Computed values

Formula & Case & Theory & Remark & Energy of formation from the perovskites, 0.5 SrZrO3 + 0.5 BaZrO3 [meV per formula unit] \\
\hline
coherent, periodic (001) multilayer of perovskite-phase SrZrO3 and BaZrO3 & 1/1 cation-layer stacking, stress-free & r2SCAN+rVV10 & not checked against measurements & 56.9 \\